Calculated properties

HSE06 ΔSCF on r2SCAN geometries predicts that Sc on Hf's site next to interstitial Cu in monoclinic HfO2 in P21/c (charge 0, atom: Sc with 7 O at 2.06 to 2.40 Å and 1 Cu at 2.44 Å, part of the defect) (remark: such values missed their lab check, which had only other elements) has a Sc 2p binding energy minus that of scandium substituting for hafnium in charge state -1 of -0.03 eV.
RPBE gives one Pt adatom on strained Co(0001) (εxx = εyy = +1.5%) a distance to the closest Co atom at the energetically most favorable site of 2.43 angstrom, a height h at the preferred adsorption site, above the top atom of the clean surface of 1.92 angstrom, a QTAIM (Bader) charge at the minimum-energy site of -0.52 e, an adatom local spin magnetic moment, magnitude, by Hirshfeld analysis at the energetically most favourable site of 0.62 μB and a hcp−fcc hollow-site energy difference of -0.134 eV.
PBEsol ΔSCF on r2SCAN+rVV10 geometries predicts that a C atom (in C12H33HfN4, which has no bond to the surface; bonded to 3 H and C; one of 4 alike) of reacted Hf(NEtMe)4 (turned into C12H33HfN4 (with H from the slab, with no bond to the surface)) on Ru(0001), with a full layer of H in fcc hollows (coverage 0.63 per nm²) (remark: its lab check passed, but had no case like this; other products may be lower; the hole is probably overscreened in this small cell) has a binding energy of the C 1s photoemission line (zero at the Fermi level, calibrated using one measured line) of 285.34 eV.
r2SCAN on HSE06 geometries predicts that Ag on Zn's site next to a vacancy of Zn in wurtzite ZnO in P63mc (charge 0, spin 1/2, about Cs symmetry, nucleus: Zn with 4 O at 1.94 to 2.01 Å, 2.01 Å from the atom with the most spin, mean of 2 alike) (remark: the isotropic part lacks core polarization) has a ⁶⁷Zn Fermi contact parameter a of -17.1 MHz and an axial component (A∥ − A_iso)/2 of the ⁶⁷Zn hyperfine tensor of -1.63 MHz.
RPBE//rev-vdW-DF2 gives CH3N(CH3)CH2CHCH2 on the (101) face of Al/Cu-terminated θ-CuAl2 (remark: the same calculation in rev-vdW-DF2 missed its lab check) an adsorption energy E_ads (negative = bound) of -0.18 eV and a reaction energy to form it from the gases CH4, NH3 and H2 of 5.99 eV.
HSE06-D3(BJ)//r2SCAN+rVV10 predicts that the reaction Si-N-H* + Ti(NMe2)4 → Si-N-Ti(NMe2)3* + HNMe2 (next cycle's ligand exchange; following N-H* + SiCl4 → N-SiCl3* + HCl and then N-SiCl3* + NH3 → N-SiCl2(NH2)* + HCl and then N-SiCl2(NH2)* + NH3 → N-SiCl(NH2)2* + HCl and then N-SiCl(NH2)2* + NH3 → N-Si(NH2)3* + HCl; the grafted Si is bonded to one NH of the surface) on β-Si3N4(0001) terminated with 6.0 NH2 and 6.0 NH groups per nm² (1.50 nm² cell) (remark: r2SCAN+rVV10 missed its lab check on barriers) has an activation energy Ea measured from the adsorbed state of 0.72 eV, a TS energy relative to isolated reactants of -0.05 eV and a transition-state energy relative to the adsorbed products of 0.31 eV.
r²SCAN gives a nearest-neighbor C_Ge–P_Ge pair in diamond-cubic Ge in Fd-3m (at the measured lattice, charge -1, C3v symmetry) a mean bond length d_C–Ge from the defect C to its 3 nearest Ge atoms (64-atom host supercell, 1×1×1 k-mesh) of 1.963 angstrom, a mean bond length d_P–Ge from the defect P to its 3 nearest Ge atoms (64-atom host supercell, 1×1×1 k-mesh) of 2.375 angstrom and a total spin magnetic moment of 0 μB.
LAK with a full core hole on r2SCAN geometries predicts that an O atom (neighbours Ga at 1.84 Å (which has 4 O), Ga at 1.88 Å (4 O), Ga at 1.97 Å (3 O); 3.52 Å from the defect) at an O vacancy (charge 0; the missing O was bonded to 1 Ga and 3 Zn; nearest metals Ga at 1.6 Å, Zn at 1.7 Å, Zn at 2.6 Å, Zn at 2.8 Å and Ga at 3.2 Å) in amorphous Ga-Zn-O with Ga:Zn = 1:5 (1 eV broadening, energy scale calibrated to ZnO's measured peak) (remark: not checked against measurements; a learned potential made the glass) has an O K-edge absorption intensity at the top of peak 1 of 3 (as a cross section) of 0.97 Mb, an O K-edge absorption cross section at the 2nd of 3 peaks of 1.12 Mb and an O K-edge absorption cross section at the 3rd of 3 peaks of 0.68 Mb.
HSE predicts that Cu on Si's site in 3C-SiC in F-43m (net spin 3 μB at charge 0 and 2 μB at charge -1) (remark: the spin is unsure; such energies were too low in their lab check) has a vertical transition energy for radiative electron capture, initial charge state 0 of 0.60 eV, a vertical electron photoionization energy of the defect in charge state -1 of 1.13 eV, a classical (Franck-Condon) emission energy for radiative hole capture at charge -1 of 1.09 eV and an E_abs for hole photoemission to the valence band from q = 0 (vertical) of 1.62 eV.
ωB97M-V/SMD//B3LYP-D4 predicts that the aqueous cleavage of the Si-H bond of SiH-H on an edge of a ten-atom cage cut from silicon and capped with H, as on a (100) face (a cluster model of silicon) by OH⁻ with N(CH3)4⁺ (3 further explicit waters, etchant at 1 mol/L, its parts already together, associative path) (remark: this method missed its lab check; B3LYP-D4 and ωB97M-V disagree, so the saddle may be misplaced) has a contribution of the gas-phase electronic energy to Δ‡G at T = 25 °C of -70.7 kJ/mol, a solvation contribution to the Gibbs free energy of activation (implicit solvent, 25 °C) of 59.3 kJ/mol, a ZPE contribution to ΔG‡ at 25 °C of 3.6 kJ/mol, a thermal contribution to the activation enthalpy (excluding zero-point energy) at 25 °C of -0.6 kJ/mol and a −TΔS‡ at 25 °C of 59.4 kJ/mol.
r²SCAN predicts that Mo at the coincidence interface of Ir(111) with Ti-terminated TiN(111) (substituting on the most open Ir site, one solute atom per 1.02 nm², matched at 16:13 surface cells, rotated by 13.9°, TiN strained by 0.8% and 0.8%) (remark: not checked against measurements; an idealized interface, with no sites tried inside the TiN) has a solute segregation energy, referenced to a substitutional site in bulk Ir (negative values favour segregation) of 1.27 eV.
rev-vdW-DF2 predicts that the band of the bend of GeH bonded to three Si (2 modes per cell) at the reacting site before the step O-H* + MoO2Cl2 → O-MoO2Cl* + HCl on Si0.5Ge0.5(100) with OH on the Si atom and H on the Ge atom of every dimer, alternating sides along the row (1.2 nm² cell) (remark: not checked against measurements; one random arrangement of the alloy) has an infrared intensity I⊥ (per cell, field perpendicular to the surface plane) of 1.1 km/mol.